First-principles data

r2SCAN predicts that Ir2La3O (C2/c) has an electrons per atom (filled shells, La 5d) of 1.9, a band centre from the Fermi level (filled shells, La 5d) of -2.91 eV, an electrons per atom (filled shells, La 4f) of 0.2, a band centre from the Fermi level (filled shells, La 4f) of -2.46 eV, an electrons per atom (filled shells, Ir 5d) of 8.1 and a band centre from the Fermi level (filled shells, Ir 5d) of -2.47 eV. r2SCAN+rVV10 shifted to the HSE06 gap predicts that Cm2GeBr2 (P-3m1) has a refractive index at 589 nm (across c) of 1.98 and a refractive index at 589 nm (along c) of 3.25. HSE06 predicts that Bi3YLa2 (I4/mmm) has a computed band gap with spin-orbit coupling of 0.00 eV. r2SCAN gives ErPd2In (Fm-3m) an interband ε2 (3 eV) of 5.1 and an interband ε2 (5 eV) of 8.4. r2SCAN predicts that PtPdMg2 (I4/mmm) has a bulk modulus of 121 GPa. r2SCAN+rVV10 predicts that Bi2AlLiK2 (Ibam) has an electron mass (along a) of 0.55 m_e, an electron mass (along b) of 0.66 m_e and an electron mass (along c) of 0.78 m_e. r2SCAN+rVV10 gives HgPuS2O8 (C2/m) a nearest neighbours (S–O) of 1.43 Å, a nearest neighbours (Pu–O) of 2.25 Å and a nearest neighbours (Hg–O) of 3.03 Å. r2SCAN+rVV10 gives CaLa2P2 (P4/mbm) an elastic constant (C11) of 118 GPa, an elastic constant (C12) of 40.7 GPa, an elastic constant (C13) of 36.4 GPa, an elastic constant (C33) of 138 GPa, an elastic constant (C44) of 39.2 GPa and an elastic constant (C66) of 46.8 GPa. r2SCAN+U+rVV10 gives Fe3Cs6Br14 (P1) a net moment of 0.2 μB per atom. r2SCAN predicts that AlGaPd2Ca2 (Ibam) has a reflectance (450 nm) of 56 %, a reflectance (550 nm) of 69 %, a reflectance (633 nm) of 75 % and a reflectance (650 nm) of 75 %. r2SCAN predicts that PtIr5V2 (Amm2) has a reflectance (450 nm) of 70 %, a reflectance (550 nm) of 66 %, a reflectance (633 nm) of 65 % and a reflectance (650 nm) of 64 %. r2SCAN predicts that ScTi2Pd9 (P4/mmm) has an interband ε2 (3 eV) of 30 and an interband ε2 (5 eV) of 6.7. r2SCAN shifted to the HSE06 gap predicts that CuP3O9 (P2_12_12_1) has a computed onset above band gap of 0.02 eV, an onset of direct absorption at 10 per μm of 2.63 eV, a direct absorption at 589 nm of 0.00 per μm and an efficiency of an ideal solar cell 0.5 μm thick by direct absorption of 12.7 %. r2SCAN predicts that Ba2Zn2Al3 (C2/m) has a quadrupole coupling size (Zn) of 16.8 MHz and a highest NQR line (Zn) of 4.58 MHz. r2SCAN predicts that GdScSi (I4/mmm) has a quadrupole coupling size (Sc) of 11.2 MHz, a highest NQR line (Sc) of 2.19 MHz, a field gradient Vzz (Si) of -0.37 ×10²¹ V/m² and a field gradient's asymmetry (Si) of 0.00. HSE06 predicts that UCuCsSe3 (Cmcm) has a computed band gap of 2.1 eV. r2SCAN predicts that Ga5RhY (P4/mmm) (remark: metallic, and in good metals electrons carry most of the heat) has a bulk over shear modulus of 1.83, a longitudinal sound speed of 4.82 km/s, a transverse sound speed of 2.71 km/s, a mean sound speed of 3.02 km/s, a Debye temperature of 343 K and a minimum lattice thermal conductivity of 0.83 W/(m K). r2SCAN gives Sr2Rh3IrGa4 (P-4m2) a unscreened plasma energy of free electrons of 3.48 eV, a least unscreened plasma energy over polarisations of 2.28 eV, a lowest plasmon of 13.09 eV, a plasmonic quality −ε1/ε2 at 633 nm of 0.42, a sunlight absorbed by an opaque piece of 38 % and a daylight through a 10 nm film of 27 %. r2SCAN+rVV10 predicts that TaHgCs2Br6 (Pmmn) has an energy above hull of 114 meV/atom, a cohesive energy of 3.25 eV/atom, a density of 4.61 g/cm³ and a formation energy with spin-orbit coupling of -1.288 eV/atom. r2SCAN predicts that Na2Th(PO4)2 (C2/c) (remark: elastically unstable) has an elastic constant (C46) of 25.6 GPa. r2SCAN gives Ca3Ni2Al2 (Pbcm) a field gradient Vzz (Ni) of -3.73 ×10²¹ V/m², a field gradient's asymmetry (Ni) of 0.49, a quadrupole coupling size (Ni) of 14.6 MHz and a highest NQR line (Ni) of 7.60 MHz. r2SCAN+rVV10 predicts that C6H6N4O3Pb (P-1) has a mean electron mass of 8.90 electron masses. r2SCAN gives InFe7N2 (Fm-3m) an energy of formation of 0.0 eV per atom. r2SCAN predicts that vaterite-type YBO3 (C2/c) has an energy of formation of -3.4 eV per atom.